{"compound": "ZrPtGe", "space_group": "P63mc", "system": "Ga substituting for Ge, 1 in 12", "method": "PET-OMat-S (machine-learned potential)", "substitution energy [eV]": 0.0}
{"compound": "MgScNiCu", "space_group": "F-43m, No. 216", "system": "cadmium atom occupying a scandium lattice site, 1 in 8", "method": "DFT (PBEsol)", "substitution energy [eV]": 1.0}
{"compound": "ZnSiO3", "space_group": "Ibam, No. 72", "system": "gallium atom occupying a silicon lattice site, 1 in 12", "method": "MACE-MPA-0 (machine-learned potential)", "substitution energy [eV]": 4.4}
{"compound": "MgInAlTe4", "space_group": "I-4", "system": "Cd substituting for In, 1 in 5", "method": "DFT (PBEsol)", "substitution energy [eV]": 0.7}
{"compound": "SiO2", "space_group": "P212121", "system": "Au substituting for Si (site 2 of 2), 1 in 16", "method": "DFT (PBEsol)", "substitution energy [eV]": 11.6}
{"compound": "triclinic La2W2O9", "system": "lead atom occupying a lanthanum lattice site (site 2 of 2), 1 in 4", "method": "HSE06 hybrid DFT", "remark": "doubtful: it includes the strain energy of another functional's geometry", "substitution energy [eV]": 8.9}
{"compound": "Pt2In3", "space_group": "P-3m1, No. 164", "system": "molybdenum atom occupying an indium lattice site (6-fold site), 1 in 18", "method": "r2SCAN meta-GGA", "substitution energy [eV]": 2.3}
{"compound": "Al7PAs6", "space_group": "Cm, No. 8", "system": "germanium atom occupying an arsenic lattice site (site 6 of 6), 1 in 18", "method": "DFT-LDA", "remark": "doubtful: it includes the strain energy of another functional's geometry", "substitution energy [eV]": 1.9}
{"compound": "LaAt3", "system": "bromine atom occupying an astatine lattice site (2-fold site) in a sheet, 1 in 24", "method": "HSE06 hybrid DFT", "remark": "doubtful: it includes the strain energy of another functional's geometry", "substitution energy [eV]": -0.5}
{"compound": "ScSbNi2O6", "space_group": "R3, No. 146", "system": "vanadium atom occupying a nickel lattice site (site 2 of 2), 1 in 8", "method": "OFR2", "remark": "doubtful: it includes the strain energy of another functional's geometry", "substitution energy [eV]": -2.3}
{"compound": "RuSn2", "space_group": "I4/mcm, No. 140", "system": "gold atom occupying a ruthenium lattice site, 1 in 8", "method": "HSE06 hybrid DFT", "substitution energy [eV]": 0.1}
{"compound": "Au4Ag7", "space_group": "P-6m2, No. 187", "system": "platinum atom occupying a gold lattice site (11-fold site), 1 in 16", "method": "HSE06 hybrid DFT", "substitution energy [eV]": 0.0}
{"compound": "Ta2Rh5Ni", "space_group": "Pbam, No. 55", "system": "iron atom occupying a nickel lattice site, 1 in 4", "method": "PET-OMat-S (machine-learned potential)", "substitution energy [eV]": 0.4}
{"compound": "Rh3GeBi2", "space_group": "Cm, No. 8", "system": "lead atom occupying a bismuth lattice site, 1 in 12", "method": "r²SCAN+SOC", "remark": "doubtful: it includes the strain energy of another functional's geometry", "substitution energy [eV]": 0.0}
{"compound": "Ga6P5As", "space_group": "P31m, No. 157", "system": "sulfur atom occupying a phosphorus lattice site (site 2 of 2), 1 in 15", "method": "PBEsol+D3", "remark": "doubtful: it includes the strain energy of another functional's geometry", "substitution energy [eV]": 0.1}
{"compound": "Y2CSe", "space_group": "P63/mmc, No. 194", "system": "arsenic atom occupying a carbon lattice site, 1 in 8", "method": "DFT (PBEsol)", "substitution energy [eV]": -1.8}
{"compound": "Pt2Cu4Al9", "space_group": "R3", "system": "Pb substituting for Pt (site 2 of 2), 1 in 4", "method": "DFT-LDA", "remark": "doubtful: it includes the strain energy of another functional's geometry", "substitution energy [eV]": 5.4}
{"compound": "Ta2VO6", "space_group": "P42/mnm", "system": "Pt substituting for Ta, 1 in 8", "method": "vdW-DF2", "remark": "not the ground state; doubtful: it includes the strain energy of another functional's geometry", "substitution energy [eV]": 6.9}
{"compound": "Hf6C5", "space_group": "R-3m, No. 166", "system": "zirconium atom occupying a hafnium lattice site (site 2 of 3), 1 in 18", "method": "DFT (PBEsol)", "substitution energy [eV]": 0.0}
{"compound": "Cr", "space_group": "Pm-3n", "system": "Co substituting for Cr (12-fold site), 1 in 32", "method": "PET-OMat-S (machine-learned potential)", "substitution energy [eV]": -0.1}
{"compound": "Ti4Ga2AlGe5", "space_group": "C2, No. 5", "system": "niobium atom occupying a titanium lattice site (12-fold site), 1 in 16", "method": "r2SCAN meta-GGA", "substitution energy [eV]": 0.2}
{"compound": "MgScCrS4", "space_group": "Imma, No. 74", "system": "titanium atom occupying a scandium lattice site, 1 in 4", "method": "r2SCAN meta-GGA", "substitution energy [eV]": 1.6}
{"compound": "WPd3Cu2", "space_group": "P4/mmm, No. 123", "system": "titanium atom occupying a tungsten lattice site, 1 in 4", "method": "r2SCAN meta-GGA", "remark": "doubtful", "substitution energy [eV]": -1.3}
{"compound": "Cs2TaSI5", "space_group": "I4mm", "system": "Br substituting for S, 1 in 4", "method": "rev-vdW-DF2", "remark": "doubtful: it includes the strain energy of another functional's geometry", "substitution energy [eV]": -0.1}
{"compound": "GaAs", "system": "ruthenium atom occupying a gallium lattice site, 1 in 16", "method": "DFT (PBEsol)", "remark": "doubtful", "substitution energy [eV]": 2.2}
{"compound": "In5Al2As4Sb3", "space_group": "Cm, No. 8", "system": "gallium atom occupying an aluminum lattice site (next to 3 As and 1 Sb), 1 in 6", "method": "SOGGA11", "remark": "doubtful: it includes the strain energy of another functional's geometry", "substitution energy [eV]": 0.6}
{"compound": "Ga4Al4Te3Se5", "space_group": "P3m1, No. 156", "system": "chlorine atom occupying a selenium lattice site (site 2 of 5), 1 in 20", "method": "HSE06+D3(BJ)", "remark": "doubtful: it includes the strain energy of another functional's geometry", "substitution energy [eV]": 1.0}
{"compound": "TiTa2Fe3", "space_group": "P4/mmm, No. 123", "system": "manganese atom occupying an iron lattice site (14-fold site), 1 in 12", "method": "DFT (PBEsol)", "substitution energy [eV]": -0.1}
{"compound": "chalcopyrite CdSiAs2", "space_group": "I-42d", "system": "Ga substituting for Cd, 1 in 10", "method": "PET-OMat-S (machine-learned potential)", "substitution energy [eV]": 0.2}
{"compound": "Ba4PdZn3", "space_group": "Pmm2, No. 25", "system": "indium atom occupying a zinc lattice site (site 3 of 3), 1 in 12", "method": "PET-OMat-S (machine-learned potential)", "substitution energy [eV]": -0.4}
{"compound": "La6Sb2AsTe3", "space_group": "P-1, No. 2", "system": "yttrium atom occupying a lanthanum lattice site (next to 2 As, 1 Sb and 3 Te), 1 in 18", "method": "PET-MAD-S 1.6 (machine-learned potential)", "substitution energy [eV]": 0.6}
{"compound": "rock-salt InAs", "system": "tin atom occupying an indium lattice site, 1 in 16", "method": "DFT (PBEsol)", "remark": "doubtful", "substitution energy [eV]": -0.2}